{"formula": "c-Si", "case": "cobalt substitutional (Co_Si), 1E20 defects/cc, defect charge -1, free-carrier scattering off", "xc": "r2SCAN + T-matrix and Boltzmann transport", "remark": "this method missed its lab check on dopants that give free carriers; rough, as its electronic state depends on the k-points; its structure depends on the supercell's size", "average phonon-defect scattering rate at 1 THz [ns⁻¹]": 1.3, "average phonon-defect scattering rate at 1.5 THz [ns⁻¹]": 11, "average phonon-defect scattering rate at 2 THz [ns⁻¹]": 95, "average phonon-defect scattering rate at 3 THz [ns⁻¹]": 180, "average phonon-defect scattering rate at 4 THz [ns⁻¹]": 150, "average phonon-defect scattering rate at 6 THz [ns⁻¹]": 100}
{"formula": "MgO", "sg": "Fm-3m", "case": "Rh on Mg's site, charge +1, no free-carrier scattering, 1e20 defects/cm³", "xc": "r2SCAN + T-matrix and Boltzmann transport", "remark": "this method missed its lab check on dopants that give free carriers; the defect's scattering is probably a little low", "average phonon-defect scattering rate at 2 THz [ns⁻¹]": 0.99, "average phonon-defect scattering rate at 3 THz [ns⁻¹]": 5.4, "average phonon-defect scattering rate at 4 THz [ns⁻¹]": 22, "average phonon-defect scattering rate at 6 THz [ns⁻¹]": 140, "average phonon-defect scattering rate at 8 THz [ns⁻¹]": 64, "average phonon-defect scattering rate at 12 THz [ns⁻¹]": 100}
{"formula": "β-Si3N4", "sg": "P63/m", "case": "silicon-site arsenic (As_Si), 1×10²⁰ cm⁻³ defects in the -1 charge state, As displaced on relaxation into an interstitial–vacancy-like pair, without phonon–carrier scattering", "xc": "HSE06 (partly with r2SCAN force constants) + T-matrix and Boltzmann transport", "remark": "the same calculation in r2SCAN missed its lab check on dopants that give free carriers; the defect's scattering is probably a little low; this method makes the pure crystal's conductivity far too high", "average phonon-defect scattering rate at 2 THz [ns⁻¹]": 1.2, "average phonon-defect scattering rate at 3 THz [ns⁻¹]": 12, "average phonon-defect scattering rate at 4 THz [ns⁻¹]": 81, "average phonon-defect scattering rate at 6 THz [ns⁻¹]": 160, "average phonon-defect scattering rate at 8 THz [ns⁻¹]": 170, "average phonon-defect scattering rate at 12 THz [ns⁻¹]": 140}
{"formula": "zinc-blende BAs", "case": "boron-site indium (In_B), neutral defects at 1e20 cm⁻³", "xc": "r2SCAN + T-matrix and Boltzmann transport", "remark": "this method missed its lab check", "average phonon-defect scattering rate at 1.5 THz [ns⁻¹]": 1.0, "average phonon-defect scattering rate at 2 THz [ns⁻¹]": 6.2, "average phonon-defect scattering rate at 3 THz [ns⁻¹]": 300, "average phonon-defect scattering rate at 4 THz [ns⁻¹]": 63, "average phonon-defect scattering rate at 6 THz [ns⁻¹]": 67, "average phonon-defect scattering rate at 8 THz [ns⁻¹]": 49}
{"formula": "3C-SiC", "sg": "F-43m", "case": "silicon-site molybdenum (Mo_Si), 1E20 defects/cc, defect charge +2, free-carrier scattering off", "xc": "r2SCAN + T-matrix and Boltzmann transport", "remark": "this method missed its lab check on dopants that give free carriers; the defect's scattering is probably a little low", "average phonon-defect scattering rate at 2 THz [ns⁻¹]": 0.68, "average phonon-defect scattering rate at 3 THz [ns⁻¹]": 4.9, "average phonon-defect scattering rate at 4 THz [ns⁻¹]": 31, "average phonon-defect scattering rate at 6 THz [ns⁻¹]": 350, "average phonon-defect scattering rate at 8 THz [ns⁻¹]": 110, "average phonon-defect scattering rate at 12 THz [ns⁻¹]": 94}
{"formula": "bixbyite In2O3", "sg": "Ia-3", "case": "Nb on In's site, C2-symmetric In site, charge +2, no free-carrier scattering, 1e20 defects/cm³", "xc": "HSE06 (partly with r2SCAN force constants) + T-matrix and Boltzmann transport", "remark": "the same calculation in r2SCAN missed its lab check on dopants that give free carriers; the defect's scattering is probably a little low", "average phonon-defect scattering rate at 0.5 THz [ns⁻¹]": 0.022, "average phonon-defect scattering rate at 1 THz [ns⁻¹]": 0.35, "average phonon-defect scattering rate at 1.5 THz [ns⁻¹]": 1.8, "average phonon-defect scattering rate at 2 THz [ns⁻¹]": 6.2, "average phonon-defect scattering rate at 3 THz [ns⁻¹]": 50, "average phonon-defect scattering rate at 4 THz [ns⁻¹]": 61}
{"formula": "monoclinic Ga2O3", "case": "oxygen-site carbon (C_O), O site (CN = 3, incl. 2 Ga_tet), net charge +4, off-site C after relaxation, interstitial-vacancy-pair-like, excl. free-carrier scattering, defect conc. 1E20/cm3", "xc": "r2SCAN + T-matrix and Boltzmann transport", "remark": "this method missed its lab check on dopants that give free carriers; the defect's scattering is probably a little low; rough, as a distortion around the defect is nearly unstable", "average phonon-defect scattering rate at 1.5 THz [ns⁻¹]": 95, "average phonon-defect scattering rate at 2 THz [ns⁻¹]": 290, "average phonon-defect scattering rate at 3 THz [ns⁻¹]": 310, "average phonon-defect scattering rate at 4 THz [ns⁻¹]": 240, "average phonon-defect scattering rate at 6 THz [ns⁻¹]": 210}
{"formula": "rutile SnO2", "sg": "P42/mnm", "case": "tin-site aluminum (Al_Sn), 1E20 defects/cc, defect charge -1, free-carrier scattering off", "xc": "PBEsol (partly with r2SCAN force constants) + T-matrix and Boltzmann transport", "remark": "the same calculation in r2SCAN missed its lab check on dopants that give free carriers; the defect's scattering is probably a little low", "average phonon-defect scattering rate at 1.5 THz [ns⁻¹]": 1.1, "average phonon-defect scattering rate at 2 THz [ns⁻¹]": 3.4, "average phonon-defect scattering rate at 3 THz [ns⁻¹]": 22, "average phonon-defect scattering rate at 4 THz [ns⁻¹]": 42, "average phonon-defect scattering rate at 6 THz [ns⁻¹]": 69, "average phonon-defect scattering rate at 8 THz [ns⁻¹]": 110}
{"formula": "BN", "sg": "F-43m", "case": "Fe on B's site, neutral, 5 unpaired electrons, 1e20 defects/cm³", "xc": "r2SCAN + T-matrix and Boltzmann transport", "remark": "this method missed its lab check; leaves out scattering by the defect's spin or reorientation", "average phonon-defect scattering rate at 3 THz [ns⁻¹]": 0.60, "average phonon-defect scattering rate at 4 THz [ns⁻¹]": 2.7, "average phonon-defect scattering rate at 6 THz [ns⁻¹]": 71, "average phonon-defect scattering rate at 8 THz [ns⁻¹]": 450, "average phonon-defect scattering rate at 12 THz [ns⁻¹]": 84, "average phonon-defect scattering rate at 16 THz [ns⁻¹]": 110}
{"formula": "zinc-blende InAs", "sg": "F-43m", "case": "vacancy on As's site, charge +3, no free-carrier scattering, 1e20 defects/cm³", "xc": "PBEsol (partly with r2SCAN force constants) + T-matrix and Boltzmann transport", "remark": "the same calculation in r2SCAN missed its lab check on dopants that give free carriers; the defect's scattering is probably a little low; the host's gap nearly or wholly closes in this functional; a lower structure may have been missed; this charge state may not be the stable one", "average phonon-defect scattering rate at 0.5 THz [ns⁻¹]": 1.4, "average phonon-defect scattering rate at 1 THz [ns⁻¹]": 58, "average phonon-defect scattering rate at 1.5 THz [ns⁻¹]": 100, "average phonon-defect scattering rate at 2 THz [ns⁻¹]": 93}
{"formula": "alpha-Al2O3", "sg": "R-3c", "case": "aluminum-site nickel (Ni_Al), 1E20 defects/cc, defect charge +1, free-carrier scattering off", "xc": "HSE06 (partly with r2SCAN force constants) + T-matrix and Boltzmann transport", "remark": "the same calculation in r2SCAN missed its lab check on dopants that give free carriers; the defect's scattering is probably a little low", "average phonon-defect scattering rate at 2 THz [ns⁻¹]": 0.21, "average phonon-defect scattering rate at 3 THz [ns⁻¹]": 1.2, "average phonon-defect scattering rate at 4 THz [ns⁻¹]": 4.5, "average phonon-defect scattering rate at 6 THz [ns⁻¹]": 36, "average phonon-defect scattering rate at 8 THz [ns⁻¹]": 59, "average phonon-defect scattering rate at 12 THz [ns⁻¹]": 68}
{"formula": "diamond-cubic Ge", "sg": "Fd-3m", "case": "magnesium substitutional (Mg_Ge), 1E20 defects/cc, defect charge -2, free-carrier scattering off", "xc": "r2SCAN + T-matrix and Boltzmann transport", "remark": "this method missed its lab check on dopants that give free carriers", "average phonon-defect scattering rate at 0.5 THz [ns⁻¹]": 0.090, "average phonon-defect scattering rate at 1 THz [ns⁻¹]": 1.8, "average phonon-defect scattering rate at 1.5 THz [ns⁻¹]": 18, "average phonon-defect scattering rate at 2 THz [ns⁻¹]": 130, "average phonon-defect scattering rate at 3 THz [ns⁻¹]": 55, "average phonon-defect scattering rate at 4 THz [ns⁻¹]": 10}
{"formula": "wurtzite AlN", "case": "boron interstitial (B_i), 1E20 defects/cc, defect charge +3, free-carrier scattering off", "xc": "PBEsol (partly with r2SCAN force constants) + T-matrix and Boltzmann transport", "remark": "the same calculation in r2SCAN missed its lab check on dopants that give free carriers; the defect's scattering is probably a little low; from a small supercell, whose images affect the defect strongly", "average phonon-defect scattering rate at 2 THz [ns⁻¹]": 0.96, "average phonon-defect scattering rate at 3 THz [ns⁻¹]": 6.9, "average phonon-defect scattering rate at 4 THz [ns⁻¹]": 44, "average phonon-defect scattering rate at 6 THz [ns⁻¹]": 170, "average phonon-defect scattering rate at 8 THz [ns⁻¹]": 190, "average phonon-defect scattering rate at 12 THz [ns⁻¹]": 200}
{"formula": "monoclinic HfO2", "case": "hafnium-site silicon (Si_Hf), 1×10²⁰ cm⁻³ neutral defects, Si displaced from the lattice site after relaxation", "xc": "HSE06 (partly with r2SCAN force constants) + T-matrix and Boltzmann transport", "remark": "the same calculation in r2SCAN missed its lab check; the host's anharmonic force constants fit less well than usual", "average phonon-defect scattering rate at 1.5 THz [ns⁻¹]": 9.1, "average phonon-defect scattering rate at 2 THz [ns⁻¹]": 37, "average phonon-defect scattering rate at 3 THz [ns⁻¹]": 92, "average phonon-defect scattering rate at 4 THz [ns⁻¹]": 110, "average phonon-defect scattering rate at 6 THz [ns⁻¹]": 120, "average phonon-defect scattering rate at 8 THz [ns⁻¹]": 160}
{"formula": "wurtzite InN", "sg": "P63mc", "case": "indium-site magnesium (Mg_In), 1E20 defects/cc, defect charge -1, free-carrier scattering off", "xc": "HSE06 (partly with r2SCAN force constants) + T-matrix and Boltzmann transport", "remark": "the same calculation in r2SCAN missed its lab check on dopants that give free carriers; the defect's scattering is probably a little low", "average phonon-defect scattering rate at 0.5 THz [ns⁻¹]": 0.013, "average phonon-defect scattering rate at 1 THz [ns⁻¹]": 0.20, "average phonon-defect scattering rate at 1.5 THz [ns⁻¹]": 0.96, "average phonon-defect scattering rate at 2 THz [ns⁻¹]": 2.9, "average phonon-defect scattering rate at 3 THz [ns⁻¹]": 27, "average phonon-defect scattering rate at 4 THz [ns⁻¹]": 52}
{"formula": "zinc-blende GeSi", "case": "silicon-site indium (In_Si), ordered approximant, net defect charge -1 e, 1×10²⁶ defects/m³, e-ph scattering omitted", "xc": "PBEsol (partly with r2SCAN force constants) + T-matrix and Boltzmann transport", "remark": "the same calculation in r2SCAN missed its lab check on dopants that give free carriers; the real, disordered material conducts heat much less well", "average phonon-defect scattering rate at 0.5 THz [ns⁻¹]": 0.027, "average phonon-defect scattering rate at 1 THz [ns⁻¹]": 0.72, "average phonon-defect scattering rate at 1.5 THz [ns⁻¹]": 19, "average phonon-defect scattering rate at 2 THz [ns⁻¹]": 120, "average phonon-defect scattering rate at 3 THz [ns⁻¹]": 61, "average phonon-defect scattering rate at 4 THz [ns⁻¹]": 54}